Simulation summary

Formula  Symmetry  Functional  Shear modulus G [GPa]  Tensile modulus [GPa]
Mg3TeO6  R-3  r2SCAN+rVV10  78  198